## diamond cubic Si (space group Fd-3m), interstitial Cd, charge +1, spin 1/2, about Td symmetry
DD-PBE0 on HSE06 geometries results
remark: this charge is never the stable one; probably depends on the cell's size
net spin on all the Cd atoms: 0.13 electrons
net spin on all the Si atoms: 0.87 electrons